Calculated properties

- gaseous c-C4H8, name: cyclobutane: ωB97M-V without VV10//ωB97X-D3(BJ) dipole moment 0.00 D, mean static electronic polarizability 7.18 Å³
- InGaZnO<sub>4</sub> in the amorphous phase, O atom (bonded to 1 In and 3 Zn; to 1 Ga and 2 Zn without the defect; 2.50 Å from the defect) at interstitial H (charge -1; as H on metal; nearest metals Ga at 1.6 Å, Zn at 1.8 Å, Zn at 2.9 Å, Ga at 3.1 Å and Zn at 3.5 Å): r2SCAN meta-GGA (remark: not checked against measurements; a learned potential made the glass; usually not the lowest form at this charge; includes a lasting rearrangement of the glass; without the cell's charged background, about 0.2 eV higher per unit of positive charge; with the core hole its sign may differ) initial-state O 1s binding-energy shift (relative to its element's mean in the defect-free film) -0.74 eV, initial-state O 1s binding-energy shift (relative to the same atom without the defect) -0.46 eV
- the gas-phase reaction CH3CH2CH2N(CH3)CH3 → CH3CH2CH2 + N(CH3)2: ωB97M-V//PBE0-D3(BJ) (remark: not checked against measurements) reaction enthalpy at 298 K 325.6 kJ/mol
- the reaction H2* → 2 H* on Si-terminated CoSi2(111) precovered with 13.5 Si per nm², 1.12 nm² cell: rev-vdW-DF2 (remark: this method missed its lab check on clean surfaces' barriers; the saddle has no imaginary mode on a rigid slab; the clean surface was searched harder than the layer; the clean surface's value is doubtful) energy of the transition state less that on the clean surface, both relative to the gas 0.09 eV